DFT results

Ni5 Pt1 (Cm) | r2SCAN meta-GGA | Ni 3d projected DOS at the Fermi level (states/eV per Ni atom): 1.19 | Pt 5d projected DOS at the Fermi level (states/eV per Pt atom): 0.58
B2 Co5 Sm2 (Cmcm) | r2SCAN meta-GGA | Sm 5d projected DOS at the Fermi level (states/eV per Sm atom): 0.35 | Co 3d projected DOS at the Fermi level (states/eV per Co atom): 0.69 | B 2p projected DOS at the Fermi level (states/eV per B atom): 0.18
C4 Hf3 Sc1 (P2/c) | r2SCAN meta-GGA | Sc 3d projected DOS at the Fermi level (states/eV per Sc atom): 0.20 | Hf 5d projected DOS at the Fermi level (states/eV per Hf atom): 0.14 | C 2p projected DOS at the Fermi level (states/eV per C atom): 0.38
Cu1 Pd9 V2 (P4/mmm) | r2SCAN meta-GGA | V 3d projected DOS at the Fermi level (states/eV per V atom): 1.84 | Pd 4d projected DOS at the Fermi level (states/eV per Pd atom): 0.77 | Cu 3d projected DOS at the Fermi level (states/eV per Cu atom): 0.32
Ni5Cu2Ga2 (C2/m) | r2SCAN meta-GGA | Ni 3d projected DOS at the Fermi level (states/eV per Ni atom): 0.89 | Cu 3d projected DOS at the Fermi level (states/eV per Cu atom): 0.13 | Ga 4s projected DOS at the Fermi level (states/eV per Ga atom): 0.068 | Ga 4p projected DOS at the Fermi level (states/eV per Ga atom): 0.24
Nb2 O9 Sr3 Ti1 (P-3m1) | r²SCAN+U | Sr 4d projected DOS at the Fermi level (states/eV per Sr atom): 0.040 | Ti 3d projected DOS at the Fermi level (states/eV per Ti atom): 0.89 | Nb 4d projected DOS at the Fermi level (states/eV per Nb atom): 1.05 | O 2p projected DOS at the Fermi level (states/eV per O atom): 0.044
LaYAl (I4mm) | r2SCAN meta-GGA | La 5d projected DOS at the Fermi level (states/eV per La atom): 0.81 | La 4f projected DOS at the Fermi level (states/eV per La atom): 0.11 | Y 4d projected DOS at the Fermi level (states/eV per Y atom): 0.78 | Al 3p projected DOS at the Fermi level (states/eV per Al atom): 0.26
C3 Cr2 Er2 (C2/m) | r2SCAN meta-GGA | Er 5d projected DOS at the Fermi level (states/eV per Er atom): 0.26 | Cr 3d projected DOS at the Fermi level (states/eV per Cr atom): 0.86 | C 2p projected DOS at the Fermi level (states/eV per C atom): 0.080